First-principles data

rhombohedral Bi16Se11Cl in R3m | rSCAN | calculated HOMO-LUMO gap 0.000 eV
rhombohedral Cu4BiP10 in R3m, neutral oxygen interstitial, 30-atom cell, from the pure elements | DFT-HSE06 (remark: doubtful: it includes the strain energy of another functional's geometry) | formation energy -1.96 eV
cubic AuInSb in F-43m, silicon incorporated on the antimony sublattice, 1 in 8 | optPBE-vdW (remark: doubtful) | density of states within about 0.4 eV of the Fermi energy 0.532 states/eV per atom
Mg2Sc2Co in I4/mmm, (101) surface, 12.3 Å film | DFT-r2SCAN | net spin moment 0.10 μB per atom
FeSi2 in P4/mmm, (001) surface, 20.4 Å film | DFT (LDA) (remark: doubtful: it includes the strain energy of another functional's geometry) | surface energy 2.42 J m⁻²
triclinic In7GaAsSb7 in P1, neutral indium monovacancy (site 1 of 7), 48-atom cell | DFT-HSE06 (remark: doubtful) | total spin magnetic moment of the cell 1 μ_B
AgZnInTe3 in Cm | DFT-PBEsol | atomic volume 31.0 Å³/atom
monoclinic ZrPdGe in P2_1/m, (010) surface, 3.9 Å film | PET-OMAD-S (machine-learned potential) | surface energy 1.98 J m⁻²
MgCdZnTe3 in Imm2, (010) surface, 11.2 Å film | DFT (LDA) (remark: doubtful: it includes the strain energy of another functional's geometry) | surface energy 0.42 J m⁻²
orthorhombic Cs2CaSe2 in Ibam | r2SCAN+SOC (remark: doubtful: it includes the strain energy of another functional's geometry) | E_form -1.67 eV/atom
trigonal Cd4Zn2Se5Te in P3m1, neutral zinc-on-cadmium antisite defect (site 3 of 4), 36-atom cell | DFT-HSE06 | calculated largest spacing between adjacent energy levels near the Fermi level 0.915 eV | calculated HOMO-LUMO gap 0.915 eV
TaV2 in P63/mmc, (10-10) surface, 13.1 Å film | BEEF-vdW | density of states within about 0.2 eV of the Fermi energy 1.054 states/eV per atom
tetragonal In9Sn2Bi in P4/mmm, neutral tin-on-indium antisite defect (site 2 of 4), 24-atom cell | DFT-PBEsol | average outward breathing displacement of the defect's nearest neighbours -0.006 Å | greatest distance moved by any host atom 0.021 Å
orthorhombic Sc2ZrTaNi8Ga4 in Imm2 | PET-OMat-S (machine-learned potential) | transverse wave speed cT in a polycrystalline solid 2.763 km/s | Debye temperature (elastic) 378.7 K
tetragonal CaCuPtGe2 in I-4m2, (100) surface, 4.2 Å film | rev-vdW-DF2 (remark: doubtful: it includes the strain energy of another functional's geometry) | surface energy 0.97 J m⁻²
monoclinic MgHgS2 in Cm, (010) surface, 5.7 Å film | DFT-r2SCAN | conduction band minimum below the vacuum level 3.51 eV
LaTl5S4 in C2/m, (100) surface, 16.6 Å film | OFR2 | conduction band minimum below the vacuum level 3.49 eV
In3GaTe4, sheet | DFT-PBEsol | E_form -0.27 eV/atom
HfSnS4, phosphorus incorporated on the sulfur sublattice (next to 1 Hf and 2 Sn) in a sheet, 12.5% P | HISS (remark: doubtful) | ionization energy 7.29 eV
Ti3Si2 in P4/mbm, neutral N interstitial, 30-atom cell, Ti-rich | SevenNet-l3i5 (machine-learned potential) | formation energy -2.90 eV
trigonal Pt2Ge in P31m, ruthenium incorporated on the platinum sublattice (11-fold site), 1 in 18 | DFT-HSE06 | density of states within about 0.4 eV of the Fermi energy 0.247 states/eV per atom
orthorhombic Nb11Mo in Cmmm, (010) surface, 6.9 Å film | DFT-PBEsol | surface energy 2.38 J m⁻²
monoclinic SrAgBiSe3 in P2_1/m, (010) surface, 10.4 Å film | DFT-PBEsol | conduction band minimum below the vacuum level 4.03 eV
BaAg2GaGe in P4/nmm, (100) surface, 6.8 Å film | r2SCAN+SOC | work function Φ 3.29 eV